DFT results

formula & space group & system & method & remark & result \\
\hline
alpha-As2Te3 & C2/m & Te on As's site, site 4i at 0.12 0 0.44 & r2SCAN+rVV10 with HSE06 band edges & further charges may be stable & (−1/+1) thermodynamic transition level above the valence band edge 0.74 eV; (−1/+1) thermodynamic transition level below the conduction band edge 0.02 eV \\
monoclinic barium hexachloroplatinate & C2/c, #15 & electron self-trapping & r2SCAN+rVV10 & - & trapping energy E$_{trap}$ 0.52 eV; trap level below the conduction band edge 1.39 eV; lattice distortion energy 0.87 eV \\
triclinic TiCa$_{4}$N$_{4}$ & P$\bar{1}$, #2 & Sm$_{\mathrm{Ca}}$, atomic position 2i: 0.27, 0.52, 0.93 & r2SCAN with HSE06 band edges & - & zero-phonon transition energy for hole capture by the q = 0 defect 2.33 eV; Franck–Condon shift for hole capture at charge 0 0.57 eV; mean phonon energy ħω for hole capture at q = 0 48 meV; S (Huang–Rhys, lower bound) for h⁺ capture at q = 0 11.8; classical NMP hole-capture barrier (initial charge state 0) 1.35 eV; E$_{em}$ (radiative h⁺ capture, initial charge 0) 1.76 eV \\
monoclinic Ag$_{2}$SiS$_{3}$ (100) & P2$_{1}$/c, #14 & outermost layer Ag, subsurface S, from the bulk band edges & r2SCAN & - & EA 3.82 eV \\
orthorhombic ZnBa$_{2}$As$_{2}$ (110) & Ibam, #72 & outermost layer Ba, subsurface As, from the bulk band edges & r2SCAN+rVV10 & - & ionisation energy 2.44 eV \\
rhombohedral InYSe$_{3}$ & R3m, #160 & - & r2SCAN+rVV10 & - & d$_{interlayer}$ (bulk) 9.70 angstrom; shortest interlayer contact 3.80 angstrom \\
orthorhombic AgNTe$_{2}$ (110) & Cmmm, #65 & outermost layer half a layer of Te, subsurface Ag, pattern: 2 of 2 that end so & r2SCAN+rVV10 & - & isotropic surface stress f (tensile positive) 0.3 N/m \\
α-Al2O3 & R-3c & C on Al's site next to Zr on Al's site & HSE06 & C_Al–Zr_Al(-2) has rearranged away from the named sites; the host may rearrange around C_Al–Zr_Al(-2); C_Al–Zr_Al(-3) has rearranged away from the named sites; the host may rearrange around C_Al–Zr_Al(-3) & (−3/−2) thermodynamic transition level above the valence band edge 5.89 eV; (−3/−2) thermodynamic transition level below the conduction band edge 2.21 eV \\
monoclinic Sn$_{3}$HgSbP (10$\bar{1}$) & P2$_{1}$/m, #11 & outermost layer Hg, subsurface Sn and SnSb & r2SCAN+rVV10 & - & isotropic surface stress f (tensile positive) 0.0 N/m \\
orthorhombic GST124 (100) & Pbam, #55 & outermost layer Sb, subsurface Te and Te, from the bulk band edges & r2SCAN+rVV10 & - & EA 4.24 eV \\
4H-silicon carbide & - & P$_{\mathrm{C}}$-Ti$_{\mathrm{Si}}$ complex & r2SCAN & - & relative energy of the most stable configuration found at 3.15 Å separation (q = +1, closest pair set to zero) 0.23 eV; relative energy of the most stable configuration found at 3.61 Å separation (q = +1, closest pair set to zero) 0.42 eV; relative energy of the most stable configuration found at 4.4 Å separation (q = +1, closest pair set to zero) 0.49 eV \\
orthorhombic Al$_{3}$Pd$_{5}$ & Pbam, #55 & - & r2SCAN & - & Pd–Al nearest-neighbor distance 2.50 angstrom \\
BaCuP2O7 & P-1 & (010) surface, ending in 2 O over Cu, from the bulk band edges & r2SCAN & - & ionisation energy 6.72 eV \\
wurtzite beryllium telluride & - & Vac$_{\mathrm{Te}}$ & r2SCAN with HSE06 band edges & further charges may be stable & (+1/+2) thermodynamic transition level above the valence band edge 1.09 eV; (+1/+2) thermodynamic transition level below the conduction band edge 1.83 eV; (0/+1) thermodynamic transition level above the valence band edge 1.26 eV; (0/+1) thermodynamic transition level below the conduction band edge 1.66 eV; (−2/0) thermodynamic transition level above the valence band edge 1.99 eV; (−2/0) thermodynamic transition level below the conduction band edge 0.93 eV \\
α-beryllium oxide & - & B$_{\mathrm{Be}}$-F$_{\mathrm{O}}$ complex & r2SCAN & B_Be–F_O(-4) can rearrange into a lower defect; B_Be–F_O(-4) may not be converged; B_Be–F_O can rearrange into a lower defect & binding energy of the complex for B$_{\mathrm{Be}}^{-3}$ + F$_{\mathrm{O}}^{-1}$ ⇌ (B$_{\mathrm{Be}}$-F$_{\mathrm{O}}$)$^{-4}$ (energy cost of separating the pair) 2.23 eV \\
tetragonal Ni$_{4}$ZrSc$_{5}$ (100) & P4/mmm, #123 & outermost layer Ni (out of ZrNi$_{4}$), subsurface 5 Sc and, on the other side, outermost layer ZrNi$_{3}$ (out of ZrNi$_{4}$), subsurface 5 Sc & r2SCAN & - & mean specific surface energy 1.84 J/m^2; tensile surface stress averaged over both faces and all in-plane directions 0.7 N/m \\